{"formula": "monoclinic HfO₂", "case": "substitutional technetium impurity at the hafnium site, q = +1, S = 1, approximate C1 symmetry", "xc": "r²SCAN on HSE06 geometries", "total net spin on hafnium atoms [electrons]": 0.03, "total net spin on oxygen atoms [electrons]": 0.41, "total net spin on technetium atoms [electrons]": 1.56}